ordered In0.5Ga0.5Se in R3m, No. 160, Al incorporated on the Ga sublattice (site 1 of 2), 1 in 8 / PBEsol+D3(BJ) (remark: doubtful: it includes the strain energy of another functional's geometry) / substitution energy: -0.20 eV
Mg3HgZn2Te6 in P3m1, Ag substituting for Hg, 1 in 4 / r2SCAN meta-GGA / substitution energy: 0.55 eV